First-principles data

Formula & Space group & System & Method & Remark & Result \\
\hline
tetragonal CoIn$_{2}$Sc$_{3}$ & P4/mmm, tetragonal & under biaxial strain of +2.4% in the (110) plane & HSE06 hybrid DFT & - & density of states N(E) averaged over approximately E$_{F}$ ± 0.2 eV 0.266 states/eV per atom; largest atomic spin magnetic moment 1.831 Bohr magnetons; average in-plane stress (σ$_{xx}$ + σ$_{yy}$)/2 (tensile > 0) 3.472 GPa \\
trigonal CdHg$_{2}$MgS$_{4}$ & P3m1, trigonal & - & r2SCAN-L & - & E$_{form}$ -0.67 eV atom⁻¹ \\
ScSb3S6 & R-3 & - & HSE06 hybrid DFT & - & calculated VBM–CBM gap 2.36 eV \\
cubic InZnZr$_{6}$ & Pm$\bar{3}$, cubic & - & rSCAN & - & density of states N(E) averaged over approximately E$_{F}$ ± 0.2 eV 0.599 states/eV per atom \\
tetragonal As$_{2}$CuO$_{2}$Y$_{2}$Zn & P$\bar{4}$m2, tetragonal & under biaxial strain of +1.6% in the (110) plane & r2SCAN+D3(BJ) & - & V/N 16.8 Å³ per atom \\
tetragonal Pd$_{5}$VZn & P4/mmm, tetragonal & - & SG4 & - & V/N 14.9 Å³ per atom \\
trigonal Ga$_{2}$S$_{3}$TeTl$_{2}$ & P3m1, trigonal & - & rVV10 & - & V/N 28.1 Å³ per atom \\
monoclinic Ba$_{2}$Br$_{2}$HgO$_{2}$ & C2/m, monoclinic & +2.4% axial strain along [001] at fixed cross-section & r2SCAN meta-GGA & - & avg. NN distance r$_{NN}$ 2.592 Å; shortest center-to-vertex distance in the Ba coordination polyhedron 2.595 Å; longest center-to-vertex distance in the Ba coordination polyhedron 2.657 Å \\
trigonal AlN$_{6}$W$_{5}$ & P3m1, trigonal & - & PET-OMat-S (machine-learned potential) & - & E$_{form}$ -0.34 eV atom⁻¹ \\
tetragonal Cu$_{2}$LaLuO$_{2}$Te$_{2}$ & P4mm, tetragonal & - & HSE06 hybrid DFT & without LO-TO splitting & maximum zone-center phonon frequency (no LO-TO splitting) 454 1/cm \\
monoclinic Ba$_{2}$Br$_{3}$ClH$_{2}$ & Pm, monoclinic & - & DFT (PBEsol) & - & V/N 26.7 Å³ per atom \\
Au2In2TeSe3 & P1 & - & DFT (PBEsol) & doubtful & average electronic part of the relative permittivity 11.44; direction-averaged n(0) 3.382 \\
cubic Ba$_{2}$O$_{6}$ScZr & Fm$\bar{3}$m, cubic & - & DFT (PBEsol) & - & V/N 14.5 Å³ per atom \\
Ga6NP2As3 & P3m1 & - & DFT (PBEsol) & - & bulk elastic modulus 81 GPa \\
YAuOS & Cmme & - & DFT-LDA & - & E$_{form}$ -2.18 eV atom⁻¹ \\
tetragonal Br$_{5}$ClPtTl$_{2}$ & I4mm, tetragonal & - & DFT (PBEsol) & - & calculated VBM–CBM gap 0.97 eV \\